Relaxed structures from a DFT study of these cases:
- solid Zr(C20H29)(C7H7) (C20H29 has SMILES c1c(C2CCCC2)c[c-](C2CCCC2)c1C1CCCC1, C7H7 has SMILES C1=CC=C[CH-]C=C1); molecular crystal, an ordered model of a disordered crystal
- gaseous Zr(C20H29)(C7H7) (C20H29 has SMILES c1c(C2CCCC2)c[c-](C2CCCC2)c1C1CCCC1, C7H7 has SMILES C1=CC=C[CH-]C=C1); an ordered model of a disordered crystal

They can include metastable forms, forms that only their symmetry keeps from distorting, and reference structures, such as a clean host or a free molecule. Many lattices were held, and may come from another functional.

The crystal (Zr(C20H29)(C7H7)), relaxed in rev-vdW-DF2 with the lattice free:
{"group": "Pna2_1", "cell": {"a": 20.569, "b": 11.191, "c": 18.505}, "sites": [["C", "4a", 0.0015, 0.2739, 0.2949], ["C", "4a", 0.0017, 0.861, 0.1735], ["C", "4a", 0.0074, 0.3603, 0.4071], ["C", "4a", 0.0129, 0.6512, 0.3798], ["C", "4a", 0.0157, 0.5257, 0.187], ["C", "4a", 0.019, 0.7388, 0.8682], ["C", "4a", 0.0232, 0.9925, 0.1616], ["C", "4a", 0.0258, 0.519, 0.1051], ["C", "4a", 0.0339, 0.9455, 0.622], ["C", "4a", 0.0362, 0.3848, 0.0921], ["C", "4a", 0.0393, 0.3805, 0.2878], ["C", "4a", 0.0424, 0.4353, 0.3577], ["C", "4a", 0.0479, 0.7632, 0.4075], ["C", "4a", 0.0526, 0.8816, 0.9717], ["C", "4a", 0.0649, 0.4342, 0.2189], ["C", "4a", 0.0655, 0.1524, 0.6364], ["C", "4a", 0.0662, 0.8298, 0.8963], ["C", "4a", 0.0681, 0.5583, 0.3726], ["C", "4a", 0.074, 0.9428, 0.8499], ["C", "4a", 0.0791, 0.3449, 0.156], ["C", "4a", 0.093, 0.0241, 0.6391], ["C", "4a", 0.1023, 0.984, 0.9776], ["C", "4a", 0.1045, 0.7155, 0.4552], ["C", "4a", 0.1066, 0.5785, 0.4429], ["C", "4a", 0.1072, 0.2494, 0.6687], ["C", "4a", 0.1102, 0.0324, 0.8993], ["C", "4a", 0.1215, 0.2667, 0.7436], ["C", "4a", 0.1362, 0.0465, 0.3396], ["C", "4a", 0.1376, 0.3452, 0.6306], ["C", "4a", 0.1392, 0.0574, 0.4168], ["C", "4a", 0.1434, 0.539, 0.8445], ["C", "4a", 0.1543, 0.6418, 0.6479], ["C", "4a", 0.1576, 0.5543, 0.9261], ["C", "4a", 0.1595, 0.373, 0.7519], ["C", "4a", 0.1615, 0.1262, 0.2859], ["C", "4a", 0.1655, 0.7877, 0.2054], ["C", "4a", 0.168, 0.1508, 0.4588], ["C", "4a", 0.1683, 0.7445, 0.1326], ["C", "4a", 0.1695, 0.4222, 0.6812], ["C", "4a", 0.1789, 0.3482, 0.8889], ["C", "4a", 0.1829, 0.4277, 0.8214], ["C", "4a", 0.189, 0.7318, 0.2699], ["C", "4a", 0.1902, 0.4361, 0.9513], ["C", "4a", 0.1955, 0.2368, 0.296], ["C", "4a", 0.1957, 0.635, 0.1067], ["C", "4a", 0.199, 0.7408, 0.6193], ["C", "4a", 0.2008, 0.2564, 0.4347], ["C", "4a", 0.2021, 0.5391, 0.6648], ["C", "4a", 0.2131, 0.2948, 0.3621], ["C", "4a", 0.2218, 0.6195, 0.2777], ["C", "4a", 0.2265, 0.5415, 0.1467], ["C", "4a", 0.2387, 0.5346, 0.2228], ["C", "4a", 0.2471, 0.1746, 0.0762], ["C", "4a", 0.2473, 0.5413, 0.5982], ["H", "4a", 0.0001, 0.3779, 0.4645], ["H", "4a", 0.0023, 0.9167, 0.9727], ["H", "4a", 0.0032, 0.1579, 0.7318], ["H", "4a", 0.0106, 0.7873, 0.7512], ["H", "4a", 0.0112, 0.6616, 0.5941], ["H", "4a", 0.0136, 0.3349, 0.8287], ["H", "4a", 0.0154, 0.824, 0.4374], ["H", "4a", 0.0158, 0.4438, 0.575], ["H", "4a", 0.0225, 0.3818, 0.9202], ["H", "4a", 0.0231, 0.6158, 0.2094], ["H", "4a", 0.0252, 0.9451, 0.563], ["H", "4a", 0.0253, 0.9774, 0.8355], ["H", "4a", 0.0325, 0.0362, 0.214], ["H", "4a", 0.0344, 0.5018, 0.7005], ["H", "4a", 0.037, 0.7961, 0.1522], ["H", "4a", 0.0407, 0.8517, 0.6384], ["H", "4a", 0.057, 0.8151, 0.0154], ["H", "4a", 0.0576, 0.175, 0.5788], ["H", "4a", 0.0583, 0.3642, 0.0391], ["H", "4a", 0.0674, 0.8134, 0.361], ["H", "4a", 0.0687, 0.9989, 0.1304], ["H", "4a", 0.0699, 0.5693, 0.0895], ["H", "4a", 0.0704, 0.2512, 0.1714], ["H", "4a", 0.0822, 0.5317, 0.4879], ["H", "4a", 0.0874, 0.0543, 0.0158], ["H", "4a", 0.0896, 0.1228, 0.8943], ["H", "4a", 0.0912, 0.5222, 0.8349], ["H", "4a", 0.0963, 0.7368, 0.5126], ["H", "4a", 0.0992, 0.5861, 0.3269], ["H", "4a", 0.1001, 0.9252, 0.799], ["H", "4a", 0.1064, 0.2077, 0.7873], ["H", "4a", 0.107, 0.9722, 0.3192], ["H", "4a", 0.1105, 0.4823, 0.2312], ["H", "4a", 0.1111, 0.0053, 0.6942], ["H", "4a", 0.1124, 0.5719, 0.9563], ["H", "4a", 0.1126, 0.9893, 0.4473], ["H", "4a", 0.1146, 0.7856, 0.899], ["H", "4a", 0.1202, 0.6115, 0.6055], ["H", "4a", 0.1252, 0.6689, 0.6953], ["H", "4a", 0.1296, 0.3095, 0.8929], ["H", "4a", 0.1309, 0.3521, 0.1411], ["H", "4a", 0.134, 0.0105, 0.6016], ["H", "4a", 0.1351, 0.3581, 0.5721], ["H", "4a", 0.1477, 0.8791, 0.2121], ["H", "4a", 0.1484, 0.1052, 0.2301], ["H", "4a", 0.1492, 0.9485, 0.9972], ["H", "4a", 0.151, 0.7578, 0.44], ["H", "4a", 0.1519, 0.8066, 0.0909], ["H", "4a", 0.1565, 0.5429, 0.4394], ["H", "4a", 0.1568, 0.6187, 0.8129], ["H", "4a", 0.1609, 0.1444, 0.5172], ["H", "4a", 0.1619, 0.0395, 0.8845], ["H", "4a", 0.1705, 0.4034, 0.0031], ["H", "4a", 0.1732, 0.8077, 0.5864], ["H", "4a", 0.1869, 0.7871, 0.3186], ["H", "4a", 0.1903, 0.6308, 0.9351], ["H", "4a", 0.1973, 0.6254, 0.0482], ["H", "4a", 0.1986, 0.2109, 0.0888], ["H", "4a", 0.2036, 0.289, 0.2469], ["H", "4a", 0.2053, 0.9999, 0.1099], ["H", "4a", 0.2137, 0.2733, 0.8883], ["H", "4a", 0.2152, 0.3189, 0.4772], ["H", "4a", 0.2206, 0.7886, 0.6656], ["H", "4a", 0.2249, 0.4892, 0.554], ["H", "4a", 0.231, 0.9598, 0.7405], ["H", "4a", 0.231, 0.566, 0.7125], ["H", "4a", 0.234, 0.3841, 0.3564], ["H", "4a", 0.2342, 0.456, 0.815], ["H", "4a", 0.2403, 0.6002, 0.3319], ["H", "4a", 0.2429, 0.4502, 0.9589], ["H", "4a", 0.2461, 0.6858, 0.5174], ["H", "4a", 0.2482, 0.4707, 0.1139], ["Zr", "4a", 0.1026, 0.2415, 0.3683], ["Zr", "4a", 0.2275, 0.2253, 0.6847]]}

A free molecule (27 C, 36 H and 1 Zr atoms), relaxed in rev-vdW-DF2:
64
pbc="F F F"
H 0.314 2.722 5.483
H -1.062 1.664 5.802
H -0.927 4.096 4.069
H -2.388 3.255 4.601
H 4.293 -1.591 -3.061
H 5.246 -0.918 -1.738
H 4.915 -3.026 -0.649
H 3.664 -3.468 -1.819
H -2.804 -3.399 -2.51
H -4.053 -3.57 -1.266
H -1.674 -5.104 -1.336
H -2.575 -4.817 0.154
H -0.516 0.185 4.029
H 1.121 0.847 4.202
H -2.273 1.69 2.739
H -1.683 3.171 1.952
H 3.453 0.358 -0.91
H 2.726 0.144 -2.51
H 3.303 -1.762 0.708
H 2.318 -3.148 0.19
H -3.045 -1.765 0.074
H -2.914 -1.128 -1.584
H 0.104 -3.862 -0.314
H -0.978 -3.313 0.976
H 0.661 2.549 2.487
H 1.519 -1.85 -1.778
H -0.651 -2.105 -1.808
H -3.271 1.464 -2.042
H -2.859 3.271 -0.564
H -1.756 0.384 -3.524
H -0.834 4.462 -0.203
H 0.541 0.863 -3.898
H 1.281 4.128 -1.232
H 1.89 2.536 -2.881
H 2.195 0.982 0.955
H -2.017 -0.108 1.262
C -0.495 2.155 4.997
C -1.396 3.102 4.151
C 4.272 -1.366 -1.983
C 4.011 -2.658 -1.157
C -2.989 -3.339 -1.424
C -2.045 -4.312 -0.669
C 0.073 1.118 4.001
C -1.474 2.453 2.76
C 3.113 -0.4 -1.636
C 2.893 -2.283 -0.175
C -2.596 -1.946 -0.92
C -0.89 -3.436 -0.117
C -0.111 1.762 2.606
C 2.033 -1.281 -0.978
C -1.069 -2.046 -0.783
C -2.28 1.916 -2.118
C -2.032 3.008 -1.226
C -1.368 1.265 -3.009
C -0.812 3.723 -1.007
C 0.017 1.555 -3.234
C 0.463 3.523 -1.627
C 0.83 2.562 -2.623
C 1.24 0.482 0.785
C -0.971 -0.092 0.958
C 0.031 0.783 1.478
C 0.999 -0.576 -0.148
C -0.385 -0.932 -0.042
Zr -0.323 1.422 -0.915

A free molecule (27 C, 36 H and 1 Zr atoms), relaxed in rev-vdW-DF2:
64
pbc="F F F"
H -4.976 1.941 -2.449
H -4.337 1.346 -3.995
H -3.608 3.839 -3.118
H -2.396 2.786 -3.86
H 3.988 1.526 3.198
H 3.239 3.119 3.327
H 1.839 2.237 5.056
H 2.564 0.645 4.807
H 1.277 -4.802 1.339
H -0.277 -5.579 0.989
H 0.39 -4.49 3.508
H -1.28 -4.642 2.957
H -2.469 0.192 -2.812
H -3.913 -0.217 -1.85
H -1.2 2.818 -1.871
H -2.511 3.625 -0.997
H 1.699 2.682 1.558
H 2.979 1.583 1.01
H 0.087 1.814 3.438
H 0.314 0.163 4.051
H -1.203 -3.458 0.132
H 0.444 -3.464 -0.545
H 0.033 -2.12 3.477
H -1.507 -2.337 2.63
H -3.496 1.618 -0.314
H 1.951 -0.296 2.235
H 1.284 -2.201 1.406
H 1.381 2.727 -2.987
H 3.13 2.05 -1.537
H -0.206 1.375 -4.129
H 3.723 -0.149 -0.852
H -0.434 -0.99 -4.09
H 2.714 -2.211 -1.46
H 0.867 -2.584 -2.912
H -0.403 2.454 0.576
H -2.014 -1.434 -0.567
C -4.048 1.678 -2.986
C -3.083 2.879 -3.003
C 3.021 2.051 3.181
C 2.079 1.487 4.288
C 0.186 -4.637 1.319
C -0.31 -4.182 2.717
C -3.281 0.617 -2.193
C -2.284 2.788 -1.675
C 2.293 1.797 1.844
C 0.823 0.998 3.546
C -0.129 -3.456 0.394
C -0.446 -2.638 2.633
C -2.672 1.425 -1.032
C 1.34 0.624 2.138
C 0.185 -2.236 1.274
C 1.525 1.649 -2.896
C 2.583 1.24 -2.022
C 0.569 0.835 -3.582
C 2.939 -0.083 -1.608
C 0.433 -0.59 -3.56
C 2.33 -1.328 -1.976
C 1.219 -1.552 -2.85
C -0.548 1.377 0.495
C -1.4 -0.665 -0.1
C -1.573 0.741 -0.269
C 0.244 0.376 1.143
C -0.286 -0.901 0.768
Zr 0.617 0.139 -1.332

A free molecule (27 C, 36 H and 1 Zr atoms), relaxed in rev-vdW-DF2:
64
pbc="F F F"
H 2.747 2.049 4.778
H 1.897 3.583 4.491
H 4.242 3.085 3.16
H 2.894 3.841 2.301
H 0.898 -2.5 -4.618
H 2.623 -2.529 -4.243
H 2.234 -4.501 -2.943
H 0.507 -4.364 -3.29
H -4.854 -1.693 -0.449
H -5.269 -1.662 1.272
H -4.121 -3.894 -0.07
H -4.019 -3.668 1.676
H 0.475 2.504 2.749
H 0.471 1.338 4.099
H 2.837 2.023 0.859
H 3.98 1.098 1.845
H 2.381 -1.024 -2.404
H 0.987 -0.455 -3.344
H 2.05 -3.169 -0.931
H 0.45 -3.94 -0.907
H -3.093 -0.674 1.845
H -3.51 0.192 0.347
H -1.733 -3.671 -0.055
H -1.762 -3.023 1.594
H 2.299 0.08 3.111
H -0.51 -2.006 -2.143
H -2.29 -1.494 -0.996
H 2.092 3.428 -1.458
H 1.19 2.126 -3.223
H 1.012 4.208 0.511
H -1.014 1.264 -3.455
H -1.238 3.866 1.198
H -2.859 1.502 -1.979
H -2.959 2.672 0.09
H 2.524 -0.333 -0.183
H -1.011 0.151 2.326
C 2.245 2.659 4.005
C 3.205 2.925 2.83
C 1.622 -2.537 -3.788
C 1.381 -3.806 -2.917
C -4.438 -1.81 0.566
C -3.769 -3.204 0.711
C 1.116 1.846 3.365
C 3.058 1.698 1.889
C 1.416 -1.335 -2.842
C 1.107 -3.283 -1.497
C -3.299 -0.803 0.767
C -2.243 -2.952 0.603
C 1.872 0.864 2.451
C 0.508 -1.876 -1.723
C -2.101 -1.494 0.096
C 1.02 3.229 -1.396
C 0.475 2.445 -2.462
C 0.37 3.697 -0.21
C -0.851 1.924 -2.601
C -0.985 3.493 0.203
C -1.965 2.069 -1.711
C -2.025 2.773 -0.467
C 1.501 -0.395 0.188
C -0.354 -0.147 1.509
C 1.037 0.162 1.417
C 0.415 -1.055 -0.47
C -0.747 -0.897 0.355
Zr -0.115 1.402 -0.433
